Simulation summary

## Ni$_{2}$P$_{2}$As$_{3}$F$_{3}$ (space group Cm, no. 8), two-dimensional structure, 1L nanosheet
rev-vdW-DF2 results
computed energy band gap: 0.00 eV

## Mg$_{2}$SiGeN$_{4}$ (space group Pc, no. 7)
PBE+D3 results
computed energy band gap: 3.51 eV